At the DFT-PBEsol level, a sheet of 2H-LaBr2 [P63/mmc] (4 layers) shows a density of states within about 0.2 eV of the Fermi level of 1.456 states/eV per atom.

According to rev-vdW-DF2, a (112̄0)-oriented surface of TiTaSi₂ [R3̄m, No. 166] (7.2 Å thick film) has a density of states within about 0.2 eV of the Fermi level of 0.797 states/eV per atom.

At the DFT-PBE level, a (100)-oriented surface of ordered W₀.₅Mo₀.₅ [Cmmm, No. 65] (9.5 Å thick film) shows a density of states within about 0.2 eV of the Fermi level of 1.040 states/eV per atom.

According to DFT (LDA), a sheet of CuZnAsBr [R3m] (1 layer) has a density of states within about 0.2 eV of the Fermi level of 0.249 states/eV per atom.

At the DFT-PBEsol level, a (001)-oriented surface of B1 lanthanum antimonide (16.1 Å thick film) shows a density of states within about 0.2 eV of the Fermi level of 0.117 states/eV per atom.

At the DFT-r2SCAN level, a (111)-oriented surface of L12 Au₃Cu (9.2 Å thick film) (remark: doubtful) shows a density of states within about 0.2 eV of the Fermi level of 0.248 states/eV per atom.

At the DFT (LDA) level, a (0001)-oriented surface of CrSn₂ [P6₄22, No. 181] (7.4 Å thick film) shows a density of states within about 0.2 eV of the Fermi level of 0.803 states/eV per atom, a spin polarisation near the Fermi level of 5.47 % and a largest spin moment on one atom of 3.132 μB.

According to DFT-PBEsol, a (110)-oriented surface of NiO (nickel monoxide) [Fm3̄m, No. 225] (7.3 Å thick film) (remark: not the ground state; doubtful) has a density of states within about 0.2 eV of the Fermi level of 0.747 states/eV per atom, a spin polarisation near the Fermi level of -16.62 % and a largest spin moment on one atom of 1.132 μB.